compound	symmetry	case	method	result
AgF4Fe	Cmmm, orthorhombic	-	PBE+rVV10L+U	magnetization M 0.00 Bohr magnetons per atom
Cd2Mg2S3Se	Cm, monoclinic	-	SevenNet-l3i5 (machine-learned potential)	wavenumber of the lowest-lying optical phonon at the Brillouin zone centre (negative if imaginary) 48.68 cm^-1
Pd3Pt2RuSi3	Pm, monoclinic	[100] axis strained uniaxially by -2.25%	DFT-r2SCAN	DOS within ~0.2 eV of EF 0.379 states/eV per atom; energy difference ΔE with respect to the unstrained lattice 3.150 meV/atom; uniaxial tensile stress (negative in compression) -2.980 GPa
Al2CNZr4	P-3m1, trigonal	-	DFT-PBEsol	unit cell dimension a 3.263 Å; unit-cell edge length c 14.36 Å; ρ_calc 5.579 g/cm³; avg. NN distance rNN 2.444 Å